- alpha-cristobalite germanium(IV) oxide (P4_12_12, No. 92): r2SCAN with independent particles and HSE06's gap, at 589 nm double refraction at 589 nm (if that is longer than the direct-gap wavelength) 0.032, n at 589 nm (for ħω < direct E_g) 1.66
- stibioclaudetite (SbAsO3): r2SCAN with independent particles and HSE06's gap, at 589 nm double refraction at 589 nm (if that is longer than the direct-gap wavelength) 0.088, n at 589 nm (for ħω < direct E_g) 2.14
- rhombohedral CaTiB2O6 (R-3, No. 148): r2SCAN with independent particles and HSE06's gap, at 589 nm double refraction at 589 nm (if that is longer than the direct-gap wavelength) 0.115, n at 589 nm (for ħω < direct E_g) 1.93
- monoclinic indium pyrosilicate (C2/m, No. 12): r2SCAN with independent particles and HSE06's gap, at 589 nm double refraction at 589 nm (if that is longer than the direct-gap wavelength) 0.069, n at 589 nm (for ħω < direct E_g) 1.76
- orthorhombic indium(II) sulfide: r2SCAN+rVV10 with independent particles and HSE06's gap, at 589 nm double refraction at 589 nm (if that is longer than the direct-gap wavelength) 0.609, n at 589 nm (for ħω < direct E_g) 3.22
- orthorhombic Zr3O3N2 (Cmcm, No. 63): r2SCAN+rVV10 with independent particles and HSE06's gap, at 589 nm double refraction at 589 nm (if that is longer than the direct-gap wavelength) 0.189, n at 589 nm (for ħω < direct E_g) 2.33
- trigonal RhAgRb2Cl6 (P-3m1, No. 164): r2SCAN+rVV10 with independent particles and HSE06's gap, at 589 nm double refraction at 589 nm (if that is longer than the direct-gap wavelength) 0.033, n at 589 nm (for ħω < direct E_g) 1.92
- InAlSeS2 (P61): r2SCAN+rVV10 with independent particles and HSE06's gap, at 589 nm double refraction at 589 nm (if that is longer than the direct-gap wavelength) 0.006, n at 589 nm (for ħω < direct E_g) 2.53
- YMoO3 (Pnma): r2SCAN+U with independent particles and r2SCAN+U's gap, at 589 nm double refraction at 589 nm (if that is longer than the direct-gap wavelength) 0.096, n at 589 nm (for ħω < direct E_g) 2.31
- Ag2SiS3 (P21/c): r2SCAN+rVV10 with independent particles and HSE06's gap, at 589 nm double refraction at 589 nm (if that is longer than the direct-gap wavelength) 0.063, n at 589 nm (for ħω < direct E_g) 2.56
- orthorhombic TiGd2O5: r2SCAN with independent particles and HSE06's gap, at 589 nm double refraction at 589 nm (if that is longer than the direct-gap wavelength) 0.017, n at 589 nm (for ħω < direct E_g) 2.05
- NaSi2N3 (Cmc21): r2SCAN with independent particles and G0W0's gap, at 589 nm double refraction at 589 nm (if that is longer than the direct-gap wavelength) 0.051, n at 589 nm (for ħω < direct E_g) 1.90